First-principles data

Formula	Case	Method	Remark	C_Q(⁶⁷Zn) [MHz]
InGaZnO4 in the amorphous phase	Zn atom (bonded to 4 O; 3.41 Å from the defect) at an O vacancy holding two H (charge 0; as two H on metals; the missing O was bonded to 2 In, 1 Ga and 1 Zn; nearest metals Ga at 2.1 Å, In at 2.2 Å, Zn at 2.3 Å, In at 2.5 Å and Zn at 3.2 Å)	HSE06 on r²SCAN geometries	such values missed their lab check; a learned potential made the glass; the sign means little, as η is near 1	-23.3
amorphous InGaZnO_x (In/Ga/Zn molar ratio 1/3/6)	Zn atom (bonded to 4 O; 3.28 Å from the defect) at an O vacancy (charge 0; the missing O was bonded to 1 Ga and 3 Zn; nearest metals Ga at 1.6 Å, Zn at 1.6 Å, Zn at 1.9 Å, Zn at 2.5 Å and Zn at 3.3 Å)	LAK on r²SCAN geometries	such values missed their lab check; a learned potential made the glass	-14.1